DFT results

Compound & Case & Method & Rh-C bond length to the leaving ligand in the reactant [angstrom] & Total Mayer-Wiberg bond order to the leaving ligand & Reciprocal of the compliance constant of the bond that breaks [N/m] & net Bader charge on the leaving group in the reactant [e] & ΔE_elec for dissociation into unrelaxed fragments [kJ/mol] \\
\hline
the gas-phase reaction RhCp(CO)(CNMe) → RhCp(CNMe) + CO & CNMe: methyl isocyanide & PBE0-D3(BJ) & 1.829 & 1.10 & 355 & -0.19 & 268 \\
gas-phase reaction RhCl(CO)2 → RhCl(CO) + CO & - & PBE0-D3(BJ) & 1.854 & 0.97 & 308 & -0.08 & 254 \\